First-principles data

| Compound | Space group | Case | Functional | Remark | Result |
|---|---|---|---|---|---|
| β1-Cu<sub>3</sub>Al | - | bismuth substitutional on aluminum, doped with 6.25% bismuth | DFT-r2SCAN | doubtful | density of states within about 0.4 eV of the Fermi level 0.232 states/eV per atom |
| Pt2Si | P31m | Co substituting for Pt (4-fold site), 1 in 18 | r2SCAN-L | - | density of states within about 0.4 eV of the Fermi level 0.315 states/eV per atom |
| Li<sub>3</sub>SrTa<sub>4</sub>O<sub>12</sub> (lithium strontium tantalum oxide) | Im-3, cubic | copper atom occupying a lithium lattice site (CuLi), 1 out of 6 | DFT-r2SCAN | - | density of states within about 0.4 eV of the Fermi level 0.142 states/eV per atom |
| MnIn<sub>2</sub>GeO<sub>6</sub> | R3, rhombohedral | antimony atom occupying a manganese lattice site (SbMn), 1 out of 4 | DFT-PBEsol | doubtful: the moment doesn't fit the electron count, so bands are partly filled on this k-mesh | density of states within about 0.4 eV of the Fermi level 0.052 states/eV per atom; spin polarisation near the Fermi level -13.47 %; net spin moment of the cell 14.94 μB; largest spin moment on one atom 4.147 μB |